TS3 for In–As bond cleavage in In(OH)2(H2O)-AsH2 (InAs cluster model) by aqueous HF2⁻, 3 further explicit waters, etchant at 1 mol/L, a path on which the metal first binds the new group; at this point: In-F forms; B3LYP-D4/C-PCM; indium–arsenic separation along the bond to the leaving group: 2.706 Å; abs(ν_imag): 76 1/cm; bond-forming In–F distance: 3.162 Å; entering group–reaction centre–leaving group angle: 73 deg
third transition state in the aqueous oxidation of the In-As bond of In(OH)2(H2O)-AsH2 (a cluster model of InAs) by H2O2 with H3O⁺, 3 further explicit waters, etchant at 1 mol/L, its parts already together, multistep oxidation; at this point: In-O forms; B3LYP-D4/C-PCM; indium–arsenic separation along the bond to the leaving group: 2.750 Å; abs(ν_imag): 96 1/cm; bond-forming In–O distance: 3.031 Å; entering group–reaction centre–leaving group angle: 85 deg
first intermediate in the aqueous oxidation of the In-As bond of In(OH)2(H2O)-AsH2 (a cluster model of InAs) by H2O2, 3 further explicit waters, etchant at 1 mol/L, multistep oxidation; at this point: with the bond whole and no new group other than water on the metal after the oxidant has split; B3LYP-D4/C-PCM; indium–arsenic separation along the bond to the leaving group: 2.635 Å
first transition state (TS1) along the pathway by which HF breaks the In–As bond of InCl2(H2O)-AsH2 (a cluster representing InAs) in water, 3 further explicit waters, etchant at 1 mol/L, a path on which the metal first binds the new group; at this point: In-F forms and H transfer; B3LYP-D4/C-PCM; indium–arsenic separation along the bond to the leaving group: 2.599 Å; abs(ν_imag): 69 1/cm; bond-forming In–F distance: 2.520 Å; entering group–reaction centre–leaving group angle: 85 deg
the fourth transition state in the aqueous cleavage of the In-As bond of In(OH)2(H2O)-AsH2 (a cluster model of InAs) by water (helped by NH3), 3 further explicit waters, etchant at 1 mol/L, a path on which the metal first binds the new group; at this point: In-As breaks; B3LYP-D4/C-PCM; indium–arsenic separation along the bond to the leaving group: 3.457 Å; abs(ν_imag): 41 1/cm